Calculated properties

hydroxylated β-Ga<sub>2</sub>O<sub>3</sub>(010) surface with 5.8 terminal and 5.8 bridging OH groups per nm², Ga atom (in CH4GaO; bonded to O and C, and to 2 O of the surface) of the adsorbed product of the step O-GaMe2* + H2O → O-GaMe(OH)* + CH4 (earlier: GaMe3 binds at O-H and loses Me as CH4), coverage 0.73 per nm² by HSE06 ΔSCF on r2SCAN+rVV10 geometries (remark: its lab check passed, but had no case like this; its calibration, in a metal, may not carry over; the product may have lower forms) -> Ga 2p3/2 binding energy (referenced to the vacuum level of the adsorbate-free surface, calibrated to one measured line) 1123.08 eV
boron nitride (BN) (F-43m), Mn<sub>B</sub> defect by G0W0 from r2SCAN + r2SCAN relaxation energies (remark: less sure for a partly filled d or f shell; the host's gap may be too narrow; a doubtful quasiparticle; not converged with the cell's size; not checked against measurements) -> ε(+1/0) − E<sub>v</sub> 2.59 eV
slab model of the tetragonal Hf<sub>0.5</sub>Zr<sub>0.5</sub>O<sub>2</sub> (100) surface (P42/nmc, free-standing, 8 cation layers), indexed on a 3.6 × 3.6 × 5.2 Å cell, Hf and Zr in alternate planes, with 3 × (O replaced by 2 F) on each face per 37 Å² cell by r2SCAN+rVV10 (remark: not checked against measurements; it may have no barrier to the lower form; only metastable) -> ΔE above the lowest-energy configuration found for the same film 77 meV per cation, absolute difference in E<sub>vac</sub> between the top and bottom surfaces 0.10 eV
nickel disilicide (NiSi<sub>2</sub>) (Fm-3m), gallium diffusion via vacancies, on Si's site, paired with a vacancy of Si, rich limits set by the pure elements or spontaneous vacancies, ignoring other compounds by optB86b-vdW on r2SCAN geometries (remark: the same calculation in r2SCAN missed its lab check; an upper bound; diffusion in real samples may be far faster) -> Q with thermal equilibrium vacancies (Ni-rich limit) 1.32 eV, Q with thermal equilibrium vacancies (Si-rich limit) 1.81 eV
In-Ga-Zn oxide (amorphous, 10:1:1 metal atomic ratio), Ga atom (with a share of the trapped electrons; neighbours O at 1.86, 1.88 and 1.96 Å; nearest metal In at 2.78 Å; 1.81 Å from the defect) at an O vacancy (charge 0; the missing O was bonded to 2 In and 1 Ga; nearest metals In at 1.7 Å, Ga at 1.8 Å, In at 2.6 Å, Zn at 3.7 Å and Ga at 3.8 Å) by r2SCAN ΔSCF (remark: not checked against measurements; a learned potential made the glass) -> ΔBE(Ga 2p) relative to the Ga mean in the defect-free film 0.14 eV
α-In<sub>2</sub>Se<sub>3</sub>-structured Ga<sub>2</sub>S<sub>3</sub> single layer, at -1% biaxial strain, uniform polarization reversal at fixed lattice, starting with the fourfold metal below and sixfold above, s is the path length over all atoms by r2SCAN+rVV10 (remark: not checked against measurements) -> energy relative to the starting structure at path length s = 1.97 Å 109.3 meV per 5-atom cell
α-cristobalite SiO2(101) with 4.9 single silanols per nm², C atom (in a molecule with no bond to the surface; bonded to O and Ru; one of 2 alike) of intact adsorbed RuCpEt(CO)2, coverage 0.61 per nm² by r2SCAN ΔSCF on r2SCAN+rVV10 geometries (remark: its lab check passed, but had no case like this) -> C 1s binding energy (referenced to the vacuum level of the adsorbate-free surface, calibrated to one measured line) 292.95 eV
second transition state in the aqueous cleavage of the Si-C bond of SiF3-CH2OH (a cluster model of a low-k film, as made or after a plasma) by water, 3 further explicit waters, in pure water, associative path; at this point: Si-O forms, Si-C breaks and H transfer by B3LYP-D4/C-PCM -> Si–C distance to the leaving group 2.081 Å, imaginary frequency magnitude 1271 cm⁻¹, internuclear distance of the nascent Si–O bond 3.066 Å, entering group–reaction centre–leaving group angle 23 °
amorphous HfO2 with 6.7 OH per nm², reaction O-H* + O-HfCl3* → (O)2HfCl2* + HCl (later ligand exchange; following O-H* + HfCl4 → O-HfCl3* + HCl; the grafted Hf is bonded to one O and one OH of the surface), 1.19 nm² cell by rev-vdW-DF2//r2SCAN+rVV10 (remark: not checked against measurements; one patch of a glass that a learned potential made) -> E<sub>rxn</sub> to the isolated products, best site sampled 0.89 eV
HI* decomposition into H* + I* on nickel/silicon-terminated NiSi(111) with 6.0 I per nm² already adsorbed, 1.16 nm² cell by rev-vdW-DF2 (remark: this method missed its lab check on clean surfaces' barriers) -> transition-state energy relative to the gas-phase reactant 0.44 eV
YAl<sub>3</sub>N<sub>4</sub> (Cm), Be<sub>Al</sub> defect, an ordered alloy, on the 2a site with 4 N neighbours at a mean 1.92 Å by HSE06 hybrid DFT (remark: this charge state isn't settled) -> nearest-neighbour Be–N distance, charge state +3 1.63 Å, magnitude of the Be displacement from its lattice site for defect charge +3 0.44 Å, nearest-neighbour Be–N distance, charge state +2 1.65 Å, magnitude of the Be displacement from its lattice site for defect charge +2 0.36 Å, nearest-neighbour Be–N distance, charge state 0 1.65 Å, magnitude of the Be displacement from its lattice site for defect charge 0 1.04 Å
bare, unpassivated (0001) surface of the α polymorph of Al<sub>2</sub>O<sub>3</sub>, Cl atom (in Cl5W; bonded to W, and to Al of the surface; Cl-W 2.87 Å, Cl-surface Al 2.23 Å) of reacted WCl6 (split into Cl5OW (with O from the slab, on Al) and Cl (on Al)), coverage 0.73 per nm² by r2SCAN ΔSCF on r2SCAN+rVV10 geometries (remark: its lab check passed, but had no case like this; other products may be lower) -> Cl 2p3/2 binding energy (referenced to the vacuum level of the adsorbate-free surface, calibrated to one measured line) 203.85 eV
a-GaZnO (Ga:Zn = 1:2), Zn atom (bonded to 3 O and 1 H; to 4 O without the defect; 1.94 Å from the defect) at an O vacancy holding one H (charge -1; as H on metal; the missing O was bonded to 1 Ga and 3 Zn; nearest metals Ga at 1.8 Å, Zn at 2.1 Å, Zn at 2.2 Å, Zn at 2.8 Å and Zn at 3.2 Å) by HSE06 on r2SCAN geometries (remark: such values missed their lab check; a learned potential made the glass; metals trap two of the electrons, and in HSE06 such forms are almost never as stable as charge +1) -> nuclear quadrupole coupling constant C_Q of ⁶⁷Zn 38.0 MHz
AlN, layered hexagonal, buckling suppressed by constraint, cation-site dopants Zn (8.33%) and Hf (8.33%), clamped to the wurtzite phase's (0001) plane at -1% biaxial strain, one quasi-random Al40Zn4Hf4N48 cell by r2SCAN+rVV10 -> ECN(Al) 3.3, mean interatomic distance from Al to its bonded neighbors 1.808 Å, ECN(Zn) 3.2, mean interatomic distance from Zn to its bonded neighbors 1.908 Å, ECN(Hf) 4.1, mean interatomic distance from Hf to its bonded neighbors 1.993 Å
the gas-phase ion-pair formation e⁻ + CrCp(CO)(NO) → CrCp(CO)⁺ + NO⁻ + e⁻ by PBE0-D3(BJ)//ωB97X-D3(BJ) (remark: not checked against measurements) -> thermodynamic threshold energy at 0 K 8.62 eV
one adsorbed Ag atom on an Au(111) substrate by RPBE (remark: the same calculation in r2SCAN+rVV10 missed its lab check on barriers) -> hopping barrier along the easiest diffusion direction 0.074 eV
bare CoSi<sub>2</sub>(111) slab whose topmost trilayer is Si–Co–Si, Al atom (in AlCl2; bonded to 2 Cl, and to Co of the surface) of reacted AlMeCl2 (split into AlCl2 (on Co) and CH3 (on Si)), coverage 0.91 per nm² by r2SCAN ΔSCF on r2SCAN+rVV10 geometries (remark: its lab check passed, but had no case like this; its calibration, in a metal, may not carry over; other products may be lower) -> Al 2p3/2 core-level binding energy (CLBE, Fermi-level reference, aligned to one measured peak) 73.54 eV
solid OsF6, molecular crystal, space group Pnma, 4 formula units per primitive cell by r2SCAN+rVV10//rev-vdW-DF2 (remark: the same calculation in rev-vdW-DF2 missed its lab check on differences between like compounds; the crystal's electronic state is unsure; a free molecule's electronic state is unsure) -> vibrationless sublimation energy Δ<sub>sub</sub>E at 0 K 56.7 kJ/mol, enthalpy change on sublimation at 298 K 50.9 kJ/mol
shorted ZrO<sub>2</sub>-based FeCAP (Pca21 phase, (001) orientation) with CoSi<sub>2</sub>(001) electrodes terminated by cobalt, 8 cation planes thick, fluorite-type CoSi2 strained to fit the film, abrupt single-domain model, polarization counted from cubic fluorite by LDA on r2SCAN+rVV10 geometries (remark: the same calculation in r2SCAN+rVV10 missed its lab check; includes any change in the interface's bonding) -> Φ<sub>n</sub>(P away from electrode) − Φ<sub>n</sub>(P toward electrode) -1.41 eV
rhombohedral lanthanum aluminate (R-3c), manganese diffusing interstitially, path: the lowest for long-range travel along one line, charge 0 by r2SCAN meta-GGA (remark: rough, as the host's stress is far from linear; a rival form or path lies close; the supercell may bias an open shell's anisotropy; not checked against measurements) -> migration barrier at a hydrostatic volumetric strain of -1.5% 2.322 eV, migration barrier at a hydrostatic volumetric strain of +1.5% 2.148 eV, E<sub>m</sub> at +2% biaxial (001) in-plane strain 1.817 eV, migration energy at +1% strain under uniaxial stress along [100], most favorable orientation 2.015 eV
rutile tin dioxide, Al<sub>Sn</sub> defect, net spin 1 μB at charge 0 and 0 μB at charge -1 by r2SCAN meta-GGA (remark: from an extrapolated curve; such values missed their lab check) -> lattice relaxation energy in charge state 0, starting from the relaxed structure of charge state -1 0.34 eV, dimensionless Huang–Rhys coupling constant S for the defect relaxing in charge state 0 from its charge -1 geometry 5.9
bixbyite indium oxide, Se<sub>O</sub> defect, charge +4, Se relaxed off the site, like an interstitial beside a vacancy, no free-carrier scattering, 1e20 defects/cm³, 300 K, relaxation-time approximation by HSE06 (partly with r2SCAN force constants) + T-matrix and Boltzmann transport (remark: the same calculation in r2SCAN missed its lab check on dopants that give free carriers; the defect's scattering is probably a little low) -> frequency below which phonons contribute 50% of κ<sub>L</sub> 1.2 THz, phonon mean free path ℓ at which the normalised accumulated κ is 50% 120 nm
N vacancy near the interface of SiO<sub>2</sub> on the polar faces of GaN, 3.9 Å into the GaN from interface 1, the Ga face, (0001), of GaN against SiO2, total charge +1, reaction: the N vacancy + H2 → 2 H on its cations by HISS (remark: one path at one site in one model; the H2 is bound to the site; the products have a lower arrangement; not checked against measurements) -> reverse reaction barrier 2.22 eV, total-energy change from initial to final state -2.10 eV
Ni (Fm-3m), Re on Ni's site next to a vacancy of Ni, in the lowest form on its migration path by DFT (PBEsol) -> local moment of the impurity atom -0.1 μ_B, total magnetization change on defect formation -4.8 μ_B
Ge DB (Si3≡Ge•) near the relaxed-Si<sub>0.75</sub>Ge<sub>0.25</sub>(001)/SiO<sub>2</sub> interface, 0.5 Å into the Si0.75Ge0.25 from interface 2, total charge 0, reaction: Ge• + HF → Ge-F + H by r2SCAN meta-GGA (remark: one path at one site in one model; only H's modes are counted; not checked against measurements) -> ZPE(TS) − ZPE(initial state), H isotope -0.271 eV, ZPE correction to E<sub>a</sub>,fwd with D in place of H -0.192 eV, ZPE(transition state) − ZPE(final state) for hydrogen -0.017 eV, zero-point shift of the backward barrier, ²H -0.012 eV, ZPE(final state) − ZPE(initial state), H isotope -0.254 eV, reaction-energy shift from zero-point motion for ²H -0.180 eV
a free-standing (100) film of 6 cation layers cut from polar orthorhombic (Pca21) HfO2, polar axis c, 1×2 cell, bare, doped with 2 Sc for Hf and 1 O vacancy per 51 Å² cell, dopants in the outermost cation layer by r2SCAN on r2SCAN+rVV10 geometries (remark: not checked against measurements) -> Sc incorporation energy from bixbyite Sc<sub>2</sub>O<sub>3</sub> with monoclinic HfO<sub>2</sub> formed -0.010 eV per Sc, doping-induced change in the vacuum level difference (dopant-side surface minus opposite surface) -0.43 eV
cubic yttrium oxide, Ni<sub>Y</sub> defect, on the Y site with 6 O neighbours at a mean 2.28 Å, net spin 2 μB at charge -1 and 1 μB at charge -2, in a metastable form at charge -1 by r2SCAN meta-GGA (remark: one vibration describes it poorly; from an extrapolated curve; such barriers missed their lab check, and real ones can be far lower) -> Marcus electron-capture barrier, q = -1 0.05 eV
B4 zinc oxide, Ag<sub>Zn</sub>-Si<sub>Zn</sub> associate, charge +2, spin 1/2, about C1 symmetry, nucleus: Zn with 4 O at 1.96 to 2.02 Å, 2.95 Å from the atom with the most spin by r2SCAN on HSE06 geometries -> quadrupole coupling constant of ⁶⁷Zn 9.44 MHz, spin density integrated over the atom's Voronoi cell 0.009 electrons
ZrB2 (P6/mmm), Ir migration by the vacancy mechanism, on Zr's site, paired with a vacancy of Zr by RPBE on r2SCAN geometries (remark: the same calculation in r2SCAN missed its lab check; may not be converged with the cell's size) -> activation energy of diffusion at a fixed vacancy concentration 3.99 eV
pristine cobalt (0001) substrate, surface Co atom (bonded to 9 Co, and to C of the adsorbate; 0.1 Å above the adsorbate-free surface's top heavy atom) beside intact adsorbed Pt(MeCp)Me3, coverage 1.19 per nm² by r2SCAN ΔSCF on r2SCAN+rVV10 geometries (remark: its lab check passed, but had no case like this; its calibration, in a metal, may not carry over; at best metastable, as a reacted form is lower; about the mean of a spin-split line) -> Co 2p3/2 core-level binding energy (CLBE, Fermi-level reference, aligned to one measured peak) 778.32 eV
HfOsGe (P-62m) by RPBE (remark: not checked against measurements; the lattice has imaginary phonons at 295 K in one or more functionals) -> total Fermi surface area, summed over both spins 18.6 Å⁻², v<sub>F</sub> (Fermi-surface average) 5.25 ×10⁵ m/s, Fermi-level DOS per atom 0.429 states/(eV atom)
breakup of surface-bound IrCl(CO)<sub>3</sub> into adsorbed IrCl(CO)<sub>2</sub> and CO fragments on the (111) face of iridium already carrying 5.8 NH per square nanometer, 1.03 nm² cell by harmonic transition-state theory on RPBE//rev-vdW-DF2 (remark: the layer rearranges into a higher form than its reference, and a lower one may exist; may be too fast, as any rise to the separated fragments isn't counted) -> common logarithm of the reaction probability per surface collision from the gas phase at 300 °C, layer blocking not included -2.8